First-principles data

When gaseous SiClBr3 (name: tribromochlorosilane) is calculated with r²SCAN-D4//ωB97X-D3(BJ) (remark: this method's mean absolute error is over its lab check's limit), the first vertical ionization energy is 10.20 eV. We ran ωB97M-V//ωB97X-D3(BJ) on gaseous YS (name: yttrium monosulfide) (remark: not checked against measurements) and found that its first vertical ionization energy is 6.27 eV, its adiabatic ionization energy is 6.24 eV, its vertical electron affinity is 1.65 eV, its adiabatic electron affinity (EA_a) is 1.72 eV and its vertical detachment energy of the anion is 1.74 eV. We ran r²SCAN-D4//ωB97X-D3(BJ) on gaseous NbF2Cl3 (name: trichlorodifluoroniobium) (remark: not checked against measurements) and found that its first vertical ionization energy is 11.60 eV, its adiabatic ionization energy is 10.49 eV, its vertical electron affinity is 1.65 eV, its adiabatic electron affinity (EA_a) is 2.77 eV and its vertical detachment energy of the anion is 3.07 eV. When gaseous TiF2(OH) (name: difluoro(hydroxo)titanium) is calculated with r²SCAN-D4//ωB97X-D3(BJ) (remark: not checked against measurements), the first vertical ionization energy is 8.66 eV, the adiabatic ionization energy is 8.32 eV, the vertical electron affinity is 0.39 eV, the adiabatic electron affinity (EA_a) is 0.58 eV and the vertical detachment energy of the anion is 0.95 eV. When gaseous MoCpCl (name: chloro(cyclopentadienyl)molybdenum) is calculated with r²SCAN-D4//ωB97X-D3(BJ) (remark: not checked against measurements), the first vertical ionization energy is 6.65 eV, the adiabatic ionization energy is 6.48 eV, the vertical electron affinity is 0.69 eV, the adiabatic electron affinity (EA_a) is 0.75 eV and the vertical detachment energy of the anion is 0.73 eV. We ran PBE0-D3(BJ)//ωB97X-D3(BJ) on gaseous AlEt2 (name: diethylaluminium) (remark: not checked against measurements) and found that its first vertical ionization energy is 6.87 eV, its vertical electron affinity is 0.59 eV, its adiabatic electron affinity (EA_a) is 0.87 eV and its vertical detachment energy of the anion is 1.08 eV. When gaseous Mo(CO)5(PMe3) (name: pentacarbonyl(trimethylphosphine)molybdenum) is calculated with ωB97M-V//ωB97X-D3(BJ) (remark: not checked against measurements), the first vertical ionization energy is 7.50 eV. When gaseous AlH2(OiPr) (name: dihydrido(isopropoxo)aluminium) is calculated with PBE0-D3(BJ)//ωB97X-D3(BJ) (remark: not checked against measurements), the first vertical ionization energy is 10.01 eV, the adiabatic ionization energy is 9.25 eV, the adiabatic electron affinity (EA_a) is 0.26 eV and the vertical detachment energy of the anion is 1.03 eV. When gaseous CH2ClBr (name: bromochloromethane) is calculated with B2GP-PLYP-D3(BJ)//ωB97X-D3(BJ), the first vertical ionization energy is 10.75 eV and the adiabatic ionization energy is 10.44 eV. We ran ωB97M-V//ωB97X-D3(BJ) on gaseous BiCl2 (name: bismuth dichloride) (remark: not checked against measurements) and found that its first vertical ionization energy is 8.47 eV, its adiabatic ionization energy is 8.39 eV, its vertical electron affinity is 2.01 eV, its adiabatic electron affinity (EA_a) is 2.38 eV and its vertical detachment energy of the anion is 3.49 eV. When gaseous PdI2 (name: palladium diiodide) is calculated with B2GP-PLYP-D3(BJ)//ωB97X-D3(BJ) (remark: not checked against measurements), the first vertical ionization energy is 8.84 eV, the adiabatic ionisation potential (AIP) for forming the rearranged cation is 8.84 eV and the adiabatic electron affinity (EA_a) is 3.59 eV. When gaseous Ni(EtCp)F (name: (ethylcyclopentadienyl)fluoronickel) is calculated with r²SCAN-D4//ωB97X-D3(BJ) (remark: not checked against measurements), the first vertical ionization energy is 8.13 eV and the adiabatic ionization energy is 7.84 eV. When gaseous Zn(OtBu)2 (name: bis(tert-butoxo)zinc) is calculated with PBE0-D3(BJ)//ωB97X-D3(BJ) (remark: not checked against measurements), the first vertical ionization energy is 8.93 eV, the adiabatic ionization energy is 8.72 eV, the adiabatic electron affinity (EA_a) is 0.47 eV and the vertical detachment energy of the anion is 1.73 eV. When gaseous SbCl2(OEt) (name: dichloro(ethoxo)antimony) is calculated with PBE0-D3(BJ)//ωB97X-D3(BJ) (remark: not checked against measurements), the first vertical ionization energy is 10.17 eV, the adiabatic electron affinity (EA_a) is 1.49 eV and the vertical detachment energy of the anion is 3.20 eV. When gaseous InHEt2 (name: diethylhydridoindium) is calculated with r²SCAN-D4//ωB97X-D3(BJ) (remark: not checked against measurements), the first vertical ionization energy is 8.23 eV, the adiabatic ionization energy is 7.50 eV, the adiabatic electron affinity (EA_a) is 0.49 eV and the vertical detachment energy of the anion is 1.12 eV. When gaseous WCl5(OMe2) (name: pentachloro(dimethyl ether)tungsten) is calculated with B2GP-PLYP-D3(BJ)//ωB97X-D3(BJ) (remark: not checked against measurements), the first vertical ionization energy is 7.90 eV, the adiabatic ionization energy is 7.79 eV, the vertical electron affinity is 2.79 eV, the adiabatic electron affinity (EA_a) is 3.04 eV and the vertical detachment energy of the anion is 3.22 eV. When gaseous SiEt(NMe2)2 (name: bis(dimethylamido)(ethyl)silicon) is calculated with r²SCAN-D4//ωB97X-D3(BJ) (remark: not checked against measurements), the first vertical ionization energy is 6.21 eV, the adiabatic ionization energy is 5.20 eV, the vertical electron affinity is 0.04 eV, the adiabatic electron affinity (EA_a) is 0.82 eV and the vertical detachment energy of the anion is 1.37 eV. We ran CCSD(T)//ωB97X-D3(BJ) on gaseous SeCl (name: selenium monochloride) (remark: not checked against measurements) and found that its first vertical ionization energy is 9.38 eV, its adiabatic ionization energy is 9.33 eV, its vertical electron affinity is 2.29 eV and its vertical detachment energy of the anion is 2.51 eV. We ran PBE0-D3(BJ)//ωB97X-D3(BJ) on gaseous SnMe3(SMe) (name: (methanethiolato)trimethyltin) (remark: not checked against measurements) and found that its first vertical ionization energy is 8.20 eV and its adiabatic ionization energy is 7.92 eV. When gaseous Co(OH) (name: hydroxocobalt) is calculated with CCSD(T)//ωB97X-D3(BJ) (remark: not checked against measurements; not a one-electron transition, so may not be a spectrum's first strong band), the first vertical ionization energy is 8.02 eV. When gaseous BMe2(AsH3) (name: (arsine)dimethylboron) is calculated with PBE0-D3(BJ)//ωB97X-D3(BJ) (remark: not checked against measurements; the neutral has a lower form), the first vertical ionization energy is 5.92 eV, the adiabatic ionization energy is 5.46 eV and the adiabatic electron affinity EA_ad (anion undergoes rearrangement) is 3.26 eV. When gaseous CF3NF2 (name: pentafluoromethylamine) is calculated with CCSD(T)//ωB97X-D3(BJ), the first vertical ionization energy is 12.65 eV and the adiabatic ionization energy is 11.44 eV. We ran B2GP-PLYP-D3(BJ)//ωB97X-D3(BJ) on gaseous N2H4 (name: hydrazine) and found that its first vertical ionization energy is 10.08 eV and its adiabatic ionization energy is 7.83 eV. When gaseous Ga(NHMe) (name: (methylamido)gallium) is calculated with PBE0-D3(BJ)//ωB97X-D3(BJ), the first vertical ionization energy is 8.39 eV.